DFT results

When an O atom (bonded to 1 In and 2 Ga; 3.36 Å from the defect) at interstitial H (charge -1; as a hydroxyl; nearest metals Zn at 2.5 Å, In at 2.7 Å, Ga at 2.8 Å, In at 2.8 Å and In at 3.0 Å) in a-InGaZnO (In:Ga:Zn = 1:3:2) is calculated with HSE06 on r2SCAN geometries (remark: such values missed their lab check; a learned potential made the glass; metals trap two of the electrons, and in HSE06 such forms are almost never as stable as charge +1; includes a lasting rearrangement of the glass), the ¹⁷O QCC (C_Q) is 4.70 MHz.

When F<sub>O</sub> in sapphire (alumina) (q = -1, F relaxed into a vacancy–F_i-like complex, phonon–electron scattering omitted, n<sub>def</sub> = 1 × 10^20 cm^-3, directional avg.) is calculated with r2SCAN + T-matrix and Boltzmann transport (remark: this method missed its lab check on dopants that give free carriers), the lattice thermal conductivity κ<sub>L</sub> at room temperature in the mass-only approximation for defect scattering is 39.4 W/(m K).